Simulation summary

With r2SCAN+rVV10, we obtain for a surface C atom (bonded to 3 Si, and to Zn of the adsorbate; level with the adsorbate-free surface's top heavy atom; one of 2 alike) beside reacted ZnEt2 (split into C2H5Zn (on C and Si) and C2H5 (on Si)) on bare 4H-SiC(11-20) (coverage 0.93 per nm²) (remark: other products may be lower) a shortest bond length C-Si of 1.80 Å, a longest bond length C-Si of 1.89 Å and a bond length C-Zn (to the adsorbate) of 2.06 Å.